First-principles data

orthorhombic GaRuSr4O8 (Cmmm), neutral Sr self-interstitial, 28-atom cell, from the pure elements by DFT-r2SCAN (remark: not the ground state; doubtful) → formation energy E_f 1.50 eV
AgCu4Sn (F-43m), neutral Ag-on-Cu antisite, 24-atom cell, from the pure elements by MS-PBEl (remark: doubtful: it includes the strain energy of another functional's geometry) → formation energy E_f 0.45 eV
rhombohedral SnCuAu4Mg2 (R-3m), neutral Mg monovacancy, 32-atom cell, from the pure elements by DFT-HSE06 (remark: doubtful: it includes the strain energy of another functional's geometry) → formation energy E_f 1.13 eV
Ge10Si5C (P1), neutral Si vacancy (site 3 of 5), 32-atom cell, from the pure elements by DFT-PBEsol (remark: doubtful: it relaxed to a cell whose proportions differ from the given one's by over 8%) → formation energy E_f 2.08 eV
rhombohedral CoV3Ta2 (R-3m), neutral vanadium monovacancy, 24-atom cell, from the pure elements by PET-OMat-S (machine-learned potential) → formation energy E_f 2.44 eV
In2GaTeSe2, neutral In vacancy (site 1 of 4) in a sheet, 36-atom cell, from the pure elements by DFT-HSE06 (remark: doubtful: it includes the strain energy of another functional's geometry) → formation energy E_f 3.55 eV
orthorhombic BSF (Amm2), neutral S monovacancy, 24-atom cell, from the pure elements by PET-OMat-S+D3(BJ) (machine-learned potential) (remark: doubtful: the cell, or its vacuum, may be too small for this result) → formation energy E_f 3.82 eV
triclinic Ta2ThO7 (P-1), neutral O monovacancy (site 7 of 7), 40-atom cell, from the pure elements by r²SCAN+D3(BJ)-ATM (remark: doubtful: it includes the strain energy of another functional's geometry) → formation energy E_f 5.73 eV
Cr4AuGaC2 (P-6m2), neutral C vacancy, 32-atom cell, from the pure elements by DFT-PBEsol → formation energy E_f 0.75 eV
tetragonal Ga2AgAu7Sb2 (I4/mmm), neutral C at an interstitial site, 24-atom cell, from the pure elements by PET-OMAD-S (machine-learned potential) → formation energy E_f 3.27 eV
PtPd3Ga4 (R3), neutral Pd vacancy, 32-atom cell, from the pure elements by PET-OMat-S (machine-learned potential) → formation energy E_f 1.58 eV
LaPd2O4 (I41/a), neutral O interstitial, 28-atom cell, from the pure elements by DFT-PBEsol → formation energy E_f 1.55 eV